Computed values

Q: What does DFT (r2SCAN) give for Sr2Pd6BAs (space group No. 166)?
A: The volume-normalised absorption cross-section of a small spherical particle in water over 400–700 nm is 23 μm²/μm³ and the volume-normalised absorption cross-section of a small spherical particle in water over 700–1350 nm is 9.2 μm²/μm³.

Q: What does DFT (r2SCAN) give for TiN (space group No. 160)?
A: The dNN(Ti–N) is 2.05 Å.